Task: estimate the PBE0-D3(BJ) result for the gas-phase reaction GeCl2(NMe2)2 → GeCl(NMe2)2 + Cl.
Answer: Ge-Cl distance to the leaving ligand in the reactant 2.156 Å, total Wiberg-Mayer bond order to the leaving ligand 0.82, relaxed force constant of the bond that breaks 227 N/m, Bader charge on the leaving ligand in the reactant -0.57 e and electronic dissociation energy to unrelaxed fragments 408 kJ/mol

Task: estimate the PBE0-D3(BJ) result for the gas-phase reaction GeCl → Ge + Cl.
Answer: Ge-Cl distance to the leaving ligand in the reactant 2.172 Å, total Wiberg-Mayer bond order to the leaving ligand 1.15, relaxed force constant of the bond that breaks 225 N/m, Bader charge on the leaving ligand in the reactant -0.58 e and electronic dissociation energy to unrelaxed fragments 400 kJ/mol